## YAgAl [P-62m]
r2SCAN+SOC results
N(E) within ~0.2 eV of EF: 0.568 states/eV per atom

## (11-20) HfPd4Al3 surface [R-3m], 6.6 Å film
PBEsol results
N(E) within ~0.2 eV of EF: 0.425 states/eV per atom

## (11-20) SrCuBi surface [P-6m2], 13.6 Å film
r2SCAN+rVV10+SOC results
N(E) within ~0.2 eV of EF: 0.180 states/eV per atom

## (10-11) Sc2Hf3N4 surface [P-3m1], 10.8 Å film
BEEF-vdW results
N(E) within ~0.2 eV of EF: 0.353 states/eV per atom

## Ta3WC3 [R3m]
vdW-DF-C09 results
N(E) within ~0.2 eV of EF: 0.454 states/eV per atom

## Ag3SiTe4 [I-42m], (100) surface, 15.4 Å film
TM results
N(E) within ~0.2 eV of EF: 0.416 states/eV per atom

## D019 Ti3In [P63/mmc], (10-10) surface, 5.1 Å film
LDA results
N(E) within ~0.2 eV of EF: 1.292 states/eV per atom

## (001) ZrCuGe surface [Pnma], 3.7 Å film
HSE06 results
N(E) within ~0.2 eV of EF: 0.440 states/eV per atom

## Sc2Ti2Sn2N [I4/mmm]
HSE06 results
N(E) within ~0.2 eV of EF: 0.534 states/eV per atom

## (11-20) Hf4C2AsSe surface [P-6m2], 8.5 Å film
v2-sregTM results
N(E) within ~0.2 eV of EF: 0.471 states/eV per atom

## (10-10) Hf2Zr3N4 surface [P-3m1], 5.6 Å film
r2SCAN results
N(E) within ~0.2 eV of EF: 0.715 states/eV per atom

## (110) CaAuZn3 surface [Cmcm], 5.1 Å film
LDA results
remark: doubtful
N(E) within ~0.2 eV of EF: 0.463 states/eV per atom